Calculated properties

DFT (r2SCAN) predicts that cubic YbZn13 (Fm-3c, no. 226) (remark: metallic, and in good metals electrons carry most of the heat) has a B/G of 1.78, a longitudinal wave velocity of 4.45 km/s, a shear wave velocity of 2.52 km/s, a v_m of 2.81 km/s, a θ_D of 336 K and a theoretical minimum κ_L of 0.85 W m⁻¹ K⁻¹. DFT (r2SCAN) predicts that rhombohedral AgScS2 (R3m, no. 160) has a B/G of 3.31, a longitudinal wave velocity of 4.87 km/s, a shear wave velocity of 2.26 km/s, a v_m of 2.55 km/s, a θ_D of 275 K and a theoretical minimum κ_L of 0.69 W m⁻¹ K⁻¹.